DFT results

PBEsol predicts that Co2PtNi [Cmmm] has a mean density of states in a window of roughly ±0.4 eV centred on E<sub>F</sub> of 1.197 states/eV per atom, a spin polarization P close to the Fermi level of -63.68 % and a maximum site-projected spin moment of 1.689 μB.
In experiments on Co (Fm-3m), the mean surface energy is 2.282 J/m² (high temperature, near melting point). MACE-MPA-0 (machine-learned potential) gives a cobalt(001) slab [Fm-3m] (8.7 Å film) a γ<sub>surf</sub> of 2.63 J/m2.
PBE predicts that MnCoBa<sub>2</sub>O<sub>5</sub> [P4/mmm] (remark: doubtful) has a mean density of states in a window of roughly ±0.4 eV centred on E<sub>F</sub> of 0.498 states/eV per atom and a spin polarization P close to the Fermi level of -51.73 %.
PBEsol gives a (110) film of indium phosphide (about 8 Å thick, with Ga for the outermost In) a mean nearest-neighbour (NN) spacing of 2.502 Å, a thickness between the outermost atoms of 5.837 Å and a nearest-neighbor distance between a substituted site and the rest of the film of 2.426 Å.